Calculated properties

monoclinic HfO2(001) on amorphous SiO2, O vacancy (charge +1; spin moment 1 μB; 0.8 Å into the monoclinic HfO2 from the interface; nearest its centre are Hf at 1.9 Å, Hf at 2.2 Å and O at 2.4 Å) in a stack / PBEsol on HSE06 geometries (remark: atoms' shifts narrowly missed their lab check; one small model of the interface) / defect-induced initial-state Si 2p CLS of a single atom at 3.7 Å from the centre of the defect 0.32 eV / defect-induced initial-state O 1s CLS of a single atom at 3.8 Å from the centre of the defect 0.24 eV / defect-induced initial-state Hf 4f CLS of a single atom at 3.8 Å from the centre of the defect 0.30 eV
Ti/Ru(0001) (single adatom, 3% biaxial tensile strain) / RPBE (remark: the same calculation in r2SCAN+rVV10 missed its lab check on metal adatoms) / adsorption energy relative to the free atom (negative = bound) -5.703 eV
pristine W(110) slab, band of the symmetric W-N stretch of N bonded to two C and two W (mixed with the motion of the slab's own bonds; one mode per cell) at the reacting site after the step SiMe3(NMe2) → SiMe3* + NMe2*, supercell cross-section 1.1 nm² / DFT-PBEsol (remark: such values missed their lab check in r2SCAN+rVV10; the product may have lower forms) / band position (harmonic approximation) 307 cm⁻¹
bare GaAs(110), C atom (bonded to 3 H and Pt; C-Pt 2.06 Å; one of 2 alike) of intact adsorbed Pt(MeCp)Me3, coverage 0.74 per nm² / PBEsol ΔSCF on r2SCAN+rVV10 geometries (remark: its lab check passed, but had no case like this; partly dissociated, with a bond stretched by over 18%; a charge-transfer final state, so the main line may lie higher) / E_B(C 1s) (adsorbate-free surface E_vac = 0, calibrated to one experimental line) 288.47 eV
reaction Ir(cod)(Cp)* → Ir(cyclo[CCHCHCHCH])(cod)* + H* on Ir(211) precovered with 5.5 H per nm², 1.82 nm² cell, cod: 1,5-cyclooctadiene / harmonic transition-state theory on r2SCAN+rVV10//rev-vdW-DF2 (remark: the same calculation in rev-vdW-DF2 missed its lab check on clean surfaces' barriers; the barrier may be far too high, as the path may not begin at the reactant's lowest pose; may be too fast, as any rise to the separated fragments isn't counted) / log10 of the unblocked reaction probability per gas-surface encounter at 300 °C (no blocking by the layer) 0.0
amorphous SiO2 with 1.4 free OH groups per nm², one impact of a neutral 25 eV Cl atom, impacting along the normal, in-plane distances 0.34 Å from O (0.6 Å below the top) and 1.46 Å from Si (1.2 Å below the top), at 0 K, when the force on the projectile peaks / PBEsol on r2SCAN geometries (remark: not checked against measurements; one trajectory, not a mean; a learned potential made the glass) / relative potential energy (reference: substrate at rest, projectile far from the surface) 7.70 eV
the aqueous cleavage of the Si-N bond of SiF3-NHSi(NH2)3 (a cluster model of silicon nitride) by H3PO4, 3 further explicit waters, etchant at 1 mol/L, associative path / B3LYP-D4/C-PCM (remark: this method missed its lab check; ωB97M-V's Si-N barriers are far below those from measured etch rates) / Gibbs free energy increase at 25 °C between the two points that define the ωB97M-V barrier 33.6 kJ mol⁻¹
amorphous gallium-zinc oxide (1:1 Ga:Zn), O atom (bonded to 3 Ga and 1 Zn; to 3 Ga without the defect; 3.06 Å from the defect) at an O vacancy holding two H (charge 0; as two H on metals; the missing O was bonded to 2 Ga and 1 Zn; nearest metals Ga at 1.8 Å, Ga at 1.9 Å, Zn at 2.4 Å, Zn at 2.6 Å and Ga at 3.4 Å) / DFT (r2SCAN) (remark: such values missed their lab check; a learned potential made the glass; includes a lasting rearrangement of the glass; the sign means little, as η is near 1) / ¹⁷O QCC (C_Q) 2.23 MHz / η_Q 0.91
Ga_Si near the SiO2/Al0.25Ga0.75N polar-face interfaces, 2.0 Å into amorphous SiO2 from interface 2 (N face, (000-1), of Al0.25Ga0.75N), site bonded to 1 N + 3 O / hybrid DFT (HSE06) (remark: one site in one model; this method missed its lab check; includes rebonding) / Franck–Condon (vertical) charge transition level, 0 → -1, above the Al0.25Ga0.75N valence band edge 2.44 eV / reorganization energy in the final charge state, q = 0 → -1 1.23 eV / Franck–Condon (vertical) charge transition level, -1 → 0, above the Al0.25Ga0.75N valence band edge 0.23 eV / reorganization energy in the final charge state, q = -1 → 0 0.99 eV / mass-weighted atomic displacement on charge capture or emission, ΔQ (0/-1) 8.8 amu^½ Å
gas-phase dissociative electron attachment e⁻ + Pd(MeCp)(allyl) → Pd(MeCp) + allyl⁻ / PBE0-D3(BJ)//ωB97X-D3(BJ) (remark: not checked against measurements) / thermochemical threshold E_th(0 K) 2.55 eV
Cl adatom on P-precovered (10.2 per nm²), Si-terminated IrSi(011) (axes b < a < c), cell cross-section 1.57 nm^2 / rev-vdW-DF2 (remark: the surface itself rearranges; the layer rearranges into a higher form than its reference, and a lower one may exist; an adsorbed state may be short-lived) / shortest Cl-P distance (adsorbate Cl, surface P) 2.12 Å
zinc-blende ZnS, chromium interstitial (Cr_i), at the global minimum of its migration energy profile / DFT (r2SCAN) (remark: not checked against measurements) / triply degenerate eigenvalue of the elastic dipole tensor (q = +1, E_F = E_v, > 0 for dilatation of the crystal) 8.2 eV